Computed values

cubic Mo3Si (Pm-3n, No. 223), interstitial Al (Al_i) diffusion by optB86b-vdW on r2SCAN geometries (remark: not checked against measurements) => energy of the true interstitial relative to the lowest-energy configuration, in which it occupies a host site 0.05 eV
cubic TiC (Fm-3m, No. 225), interstitial Ta (Ta_i) diffusion by PBEsol on r2SCAN geometries (remark: not checked against measurements) => energy of the true interstitial relative to the lowest-energy configuration, in which it occupies a host site 2.90 eV